Formula & Space group & System & Method & Remark & Result \\
\hline
tetragonal Ag5Sc & P4/mmm & - & DFT-PBEsol & - & density of states within about 0.4 eV of the Fermi level 0.442 states/eV per atom \\
L12 Cu3Au & Pm-3m & Ca replacing Au (Ca_Au), 1 in 8 & hybrid DFT (HSE06) & - & density of states within about 0.4 eV of the Fermi level 0.244 states/eV per atom \\
orthorhombic Sn4As3S & Cmmm & neutral As vacancy (V_As) (site 2 of 2), 32-atom cell & vdW-DF2 & - & density of states within about 0.4 eV of the Fermi level 0.398 states/eV per atom \\
monoclinic CrNbS5 & P21/m & - & rVV10 & - & density of states within about 0.4 eV of the Fermi level 0.307 states/eV per atom; spin polarisation near the Fermi level 61.45 %; largest spin moment on one atom 2.477 μB \\
orthorhombic CoZr2Ge & Pmc21 & - & hybrid DFT (HSE06) & - & density of states within about 0.4 eV of the Fermi level 0.534 states/eV per atom \\
monoclinic Nb5Ta3As3P5 & Cm & neutral H interstitial (H_i), 32-atom cell & DFT-PBEsol & - & density of states within about 0.4 eV of the Fermi level 0.260 states/eV per atom \\
trigonal PtRhLa2P2 & P3m1 & neutral Rh vacancy (V_Rh), 54-atom cell & DFT-PBEsol & - & density of states within about 0.4 eV of the Fermi level 0.431 states/eV per atom \\
Nb3Rh7 & P-1 & neutral Nb-on-Rh antisite (site 1 of 4), 30-atom cell & r2SCAN+D3(BJ)-ATM & - & density of states within about 0.4 eV of the Fermi level 0.681 states/eV per atom \\
rhombohedral ZnB2CrO6 & R-3 & neutral B vacancy (V_B), 40-atom cell & DFT (r2SCAN) & - & density of states within about 0.4 eV of the Fermi level 0.069 states/eV per atom; spin polarisation near the Fermi level 97.68 %; net spin moment of the cell 5 μB; largest spin moment on one atom 1.878 μB \\
tetragonal Ga4ZnAu3La2 & P-4m2 & neutral H interstitial (H_i), 30-atom cell & hybrid DFT (HSE06) & - & density of states within about 0.4 eV of the Fermi level 0.348 states/eV per atom \\
tetragonal In2NiTe4 & I-4 & neutral Ni-on-In antisite (Ni_In) (site 1 of 2), 35-atom cell & DFT (LDA) & - & density of states within about 0.4 eV of the Fermi level 0.751 states/eV per atom \\
monoclinic Al3CuPt4 & C2/m & Ga replacing Al (Ga_Al) (next to 4 Al and 8 Pt), 1 in 12 & BEEF-vdW & - & density of states within about 0.4 eV of the Fermi level 0.274 states/eV per atom \\
cubic Ni4PdSc & F-43m & neutral Ni-on-Pd antisite (Ni_Pd), 24-atom cell & HISS & - & density of states within about 0.4 eV of the Fermi level 0.618 states/eV per atom \\
Cu3P & P63cm & neutral Cu vacancy (site 4 of 4), 24-atom cell & DFT (LDA) & - & density of states within about 0.4 eV of the Fermi level 0.170 states/eV per atom \\
hexagonal RuY8 & P-62m & neutral Y vacancy (V_Y) (13-fold site), 27-atom cell & SCAN+rVV10 & - & density of states within about 0.4 eV of the Fermi level 1.295 states/eV per atom \\
tetragonal Al10Cu2Pt3 & I4/mmm & neutral Al-on-Pt antisite (Al_Pt) (site 1 of 2), 30-atom cell & hybrid DFT (HSE06) & - & density of states within about 0.4 eV of the Fermi level 0.283 states/eV per atom \\
SrMgCu10 & Pmmm & - & PBEsol+D3(BJ) & - & density of states within about 0.4 eV of the Fermi level 0.338 states/eV per atom \\
tetragonal AgSO4 & I-4 & Se replacing O (Se_O), 1 in 16 & vdW-DF2 & - & density of states within about 0.4 eV of the Fermi level 0.332 states/eV per atom \\
La2ZnN2 & I4/mmm & C substituting for N, 1 in 10 & hybrid DFT (HSE06) & doubtful: the cells may differ in a second way, such as a distortion that only some of them made, so their differences needn't come from the stated change & density of states within about 0.4 eV of the Fermi level 0.204 states/eV per atom \\
Mg3Pd3In & R-3m & - & optB86b-vdW & - & density of states within about 0.4 eV of the Fermi level 0.360 states/eV per atom \\
orthorhombic GaAu6Mg5 & Immm & - & MVS & - & density of states within about 0.4 eV of the Fermi level 0.250 states/eV per atom \\
cubic PtCr4Mo & F-43m & W replacing Cr (W_Cr), 1 in 16 & DFT (LDA) & - & density of states within about 0.4 eV of the Fermi level 0.930 states/eV per atom \\
monoclinic K2BF6 & Cm & - & DFT (r2SCAN) & - & density of states within about 0.4 eV of the Fermi level 0.291 states/eV per atom \\
tetragonal NiIr3Si2 & P-4m2 & neutral Ir vacancy (V_Ir) (site 3 of 3), 24-atom cell & r2SCAN+rVV10 & - & density of states within about 0.4 eV of the Fermi level 0.563 states/eV per atom \\
tetragonal Pt2MnTa & I4/mmm & Nb replacing Ta (Nb_Ta), 1 in 9 & DFT-PBEsol & - & density of states within about 0.4 eV of the Fermi level 0.616 states/eV per atom; spin polarisation near the Fermi level -19.05 %; net spin moment of the cell 24.34 μB; largest spin moment on one atom 2.871 μB \\
orthorhombic ReMo3S6Se2 & Pmm2 & neutral S-on-Se antisite (S_Se), 24-atom cell & r2SCAN+D3(BJ) & doubtful: the cells may differ in a second way, such as a distortion that only some of them made, so their differences needn't come from the stated change & density of states within about 0.4 eV of the Fermi level 0.173 states/eV per atom \\
tetragonal ZnRh5W4 & P4/mmm & Ag replacing Rh (Ag_Rh) (site 2 of 3), 10% Ag & OFR2 & - & density of states within about 0.4 eV of the Fermi level 0.570 states/eV per atom \\
rhombohedral Al6Cu & R-3 & - & hybrid DFT (HSE06) & - & density of states within about 0.4 eV of the Fermi level 0.328 states/eV per atom \\
PtCoO2 & R-3m & - & DFT (r2SCAN) & doubtful & density of states within about 0.4 eV of the Fermi level 0.198 states/eV per atom \\
rhombohedral InZnPd4Sc2 & R-3m & Sn replacing In (Sn_In), 1 in 4 & HSEsol & - & density of states within about 0.4 eV of the Fermi level 0.382 states/eV per atom \\
tetragonal Ti4O5 & I4/m & Ag replacing Ti (Ag_Ti), 1 in 16 & DFT (r2SCAN) & - & density of states within about 0.4 eV of the Fermi level 0.344 states/eV per atom \\
trigonal VTa5CN5 & P3m1 & neutral vanadium vacancy (Vac_V), 48-atom cell & r2SCAN+rVV10 & - & density of states within about 0.4 eV of the Fermi level 0.343 states/eV per atom; spin polarisation near the Fermi level 19.86 %; net spin moment of the cell 1.317 μB; largest spin moment on one atom 0.585 μB \\